DFT results

1. MoW₃S₈ [Pmm2, orthorhombic], neutral Li interstitial, 24-atom supercell, referenced to the pure elements: PBE+D3(BJ) formation enthalpy -0.51 eV
2. SrGaSiH [P3m1], (11-20) surface, 6.3 Å film: DFT-PBE surface energy γ 0.81 J m⁻²
3. SnTiSe₄ [P3̄m1, trigonal], neutral Ti on the Sn site, 24-atom host supercell: DFT (LDA) DOS within ~0.4 eV of E_F 0.374 states/eV per atom
4. NbHfC₂ [P4/mmm, tetragonal], neutral Nb vacancy, 32-atom host supercell: rev-vdW-DF2 DOS within ~0.4 eV of E_F 0.261 states/eV per atom
5. SnSi₂Ge₃ [P3m1, trigonal], (112̄0) surface, H-terminated 4.1 Å slab: WC (remark: doubtful: it includes the strain energy of another functional's geometry) surface formation energy with respect to the bulk and H₂ molecules 0.146 J m⁻²
6. In₂PAs [P3m1, trigonal]: optB88-vdW calculated energy band gap 0.00 eV
7. SnSiS₂Se₂ [Pm, monoclinic], free-standing 2D crystal, 2-layer slab: r2SCAN+D3(BJ) (remark: doubtful) electron affinity χ 5.43 eV
8. WNbS₄, free-standing 2D crystal: DFT (r2SCAN) DOS within ~0.4 eV of E_F 0.389 states/eV per atom
9. rock-salt LaSe [Fm-3m], (110) surface, 12.8 Å film: DFT-PBEsol DOS within ~0.2 eV of E_F 0.531 states/eV per atom
10. CoPdGeSi [P21], (100) surface, 14.1 Å film: DFT-PBE (remark: doubtful: it includes the strain energy of another functional's geometry) surface energy γ 0.85 J m⁻²
11. Al₃In₂As₃P₂ [Imm2, orthorhombic]: DFT (r2SCAN) (remark: doubtful: it includes the strain energy of another functional's geometry) E_f -0.55 eV atom⁻¹
12. Ge₅SSe₂Te₂ [Cm, monoclinic]: DFT-PBEsol unit-cell edge length a 7.106 angstrom, b 3.994 angstrom, c-axis lattice parameter 16.32 angstrom, density 5.845 g/cm³, mean distance to the closest neighbouring atom 2.661 angstrom, β (conventional cell) 97.42 deg